Simulation summary

We ran GGA-PBEsol on the band of the Si-O stretch of OH bonded to Hf and Si (one mode per cell) at the reacting site before the step O-HfCl3* + H2S → O-HfCl2(SH)* + HCl (earlier: HfCl4 binds at O-H and loses Cl as HCl) on hydroxylated (101) face of α-cristobalite SiO2 with 4.9 OH nm⁻² present as single silanols (1.6 nm² cell) (remark: not checked against measurements; less sure, as it couples to atoms that were held; rough, from few k-points) and found that its total in-plane IR intensity per cell (both components added) is 280 km/mol.
We ran rev-vdW-DF2 on the band of the rock of GeH3 bonded to Ge (2 modes per cell) at the reacting site after the step Ge2H6(g) → GeH3* + GeH3* (at two bonded surface atoms (bare Si and bare Ge)) on otherwise H-passivated (110) surface of Si (1.3 nm² cell) (remark: not checked against measurements; the product may have lower forms) and found that its IR band intensity per simulation cell (electric field along the surface normal) is 0.8 km/mol.